Task: estimate the vdW-DF3-opt1 result for a Ru substitutional on Ti (RuTi) in cubic TiC (substituted fraction x = 1/16).
Answer: N(E) within ~0.4 eV of E_F 0.302 states/eV per atom

Task: estimate the vdW-DF3-opt2 result for Ti8N3O (C2/m).
Answer: N(E) within ~0.4 eV of E_F 0.769 states/eV per atom

Q: What does DFT (LDA) give for a neutral La vacancy (next to 2 Al, 6 Ga and 4 La) in La3Ga3Al (P-1) (28-atom cell)?
A: The N(E) within ~0.4 eV of E_F is 0.700 states/eV per atom.

Task: estimate the DFT-r2SCAN result for Ir₂₁AlCd₂ (Immm).
Answer: N(E) within ~0.4 eV of E_F 0.814 states/eV per atom and ΔE_mix vs. Fm3̄m Ir₇Cd and Fm3̄m Ir₇Al -11.14 meV per atom

Task: estimate the DFT-HSE06 result for ZrMoSe₃Te (P3m1).
Answer: N(E) within ~0.4 eV of E_F 0.256 states/eV per atom

Q: What does TM give for C15 NbCo2 (Fd-3m)?
A: The N(E) within ~0.4 eV of E_F is 1.502 states/eV per atom.

Q: What does DFT-PBEsol give for a Ge substitutional on In (GeIn) in antiperovskite Sc₃InN (Pm3̄m) (substituted fraction x = 1/7)?
A: The N(E) within ~0.4 eV of E_F is 0.469 states/eV per atom.

Q: What does DFT-PBEsol give for a Mg substitutional on Mn (Mg(Mn)) in NbVMn₂ (P4/mmm) (dopant: Mg, 6.25%)?
A: The N(E) within ~0.4 eV of E_F is 0.596 states/eV per atom.

Task: estimate the r2SCAN+D3(BJ)-ATM+SOC result for a neutral P antisite on the As site (PAs) in InB₃P₂As₂ (Amm2) (periodic cell with 72 atoms).
Answer: N(E) within ~0.4 eV of E_F 0.037 states/eV per atom

Q: What does DFT-r2SCAN give for a neutral Zn vacancy (site 1 of 2) in Zr5TiZn4 (P4/mmm) (40-atom cell)?
A: The N(E) within ~0.4 eV of E_F is 0.846 states/eV per atom.

Task: estimate the PBEsol+SOC result for a Pd substitutional on In (PdIn) in alpha′-Ag₃In (substituted fraction x = 1/8).
Answer: N(E) within ~0.4 eV of E_F 0.293 states/eV per atom

Q: What does DFT-PBEsol give for Sc₂ZnGa (P4/mmm)?
A: The N(E) within ~0.4 eV of E_F is 0.653 states/eV per atom.

Q: What does DFT-r2SCAN give for a Li substitutional on Pd (LiPd) (next to 6 Ge, 2 Ni and 2 Pt) in PtPd₂Ni₅Ge₈ (Pm) (substituted fraction x = 1/4)?
A: The N(E) within ~0.4 eV of E_F is 0.316 states/eV per atom.

Task: estimate the DFT-HSE06 result for a Pt substitutional on Pd (PtPd) (site 1 of 2) in Pd₂In (Pnma) (substituted fraction x = 1/16).
Answer: N(E) within ~0.4 eV of E_F 0.305 states/eV per atom

Q: What does DFT-HSE06 give for an In substitutional on Ti (InTi) in Cr3Si-type Ti₃Pt (substituted fraction x = 1/24)?
A: The N(E) within ~0.4 eV of E_F is 0.753 states/eV per atom.

Task: estimate the r2SCAN+SOC result for Ba₂PtZn₃Ga₄ (P4̄m2).
Answer: N(E) within ~0.4 eV of E_F 0.439 states/eV per atom